PBEsol gives orthorhombic Hg$_3$Zn$_2$Te$_5$(100) surface (Imm2) (t$_{film}$ = 8.9 Å) a surface energy of 0.22 J m⁻².
PET-OMat-S (machine-learned potential) predicts that tetragonal Cd$_2$SnGeAs$_4$(100) surface (I-42m) (t$_{film}$ = 8.8 Å) has a surface energy of 0.52 J m⁻².
PET-OMAD-S (machine-learned potential) predicts that wurtzite CuH(11-20) surface (t$_{film}$ = 5.7 Å) has a surface energy of 0.48 J m⁻².
HISS predicts that tetragonal NaMg$_2$InSe$_4$(100) surface (I-42m) (t$_{film}$ = 12.5 Å) (remark: doubtful: it includes the strain energy of another functional's geometry) has a surface energy of 0.62 J m⁻².
rMS-RPBEl gives the (100) surface of RuCo2Cu (I-4m2) (5.3 Å film) (remark: doubtful: it includes the strain energy of another functional's geometry) a surface energy of 2.29 J m⁻².
optPBE-vdW predicts that orthorhombic LaIrAl(010) surface (Pnma) (t$_{film}$ = 8.5 Å) (remark: doubtful: it includes the strain energy of another functional's geometry) has a surface energy of 1.27 J m⁻².
r²SCAN gives orthorhombic RhAsS(010) surface (Pca2$_1$) (t$_{film}$ = 17.3 Å) a surface energy of 1.51 J m⁻².
MS1 predicts that the (0001) surface of hexagonal K3Bi (P63/mmc) (10.9 Å film) (remark: doubtful: it includes the strain energy of another functional's geometry) has a surface energy of 0.18 J m⁻².